Calculated properties

At the HSE06+D3 level, Ta3TeI4Br3 in #156 shows a magnetic moment of 0.0 Bohr magnetons per atom. According to HSEsol, BaSrPrNbO6 in P-1 (remark: 4f moments left out) has a magnetic moment of 0.0 Bohr magnetons per atom. At the r²SCAN+rVV10 level, Y5CS4 in #87 shows a magnetic moment of 0.0 Bohr magnetons per atom. According to DFT-r2SCAN, GdWSi in #129 has a magnetic moment of 2.5 Bohr magnetons per atom. According to DFT-r2SCAN, La2Pd3Sn5 in #72 has a magnetic moment of 0.0 Bohr magnetons per atom. At the r²SCAN+rVV10 level, MgHg12 in #204 shows a magnetic moment of 0.0 Bohr magnetons per atom. According to DFT-r2SCAN, kappa-phase Hf9W4Fe (remark: the magnetic order is undecided) has a magnetic moment of 0.0 Bohr magnetons per atom. At the DFT-r2SCAN level, Sc4ZnS2 in #63 shows a magnetic moment of 0.0 Bohr magnetons per atom. At the r²SCAN+rVV10 level, Ba2Ag5Sn3 in #99 shows a magnetic moment of 0.0 Bohr magnetons per atom. At the r²SCAN+rVV10 level, TiSe in P-6m2 shows a magnetic moment of 0.0 Bohr magnetons per atom. According to DFT-r2SCAN, ScZr2Sn in #63 has a magnetic moment of 0.0 Bohr magnetons per atom. At the DFT-r2SCAN level, Ni4CuZn3 in I4/mmm shows a magnetic moment of 0.0 Bohr magnetons per atom.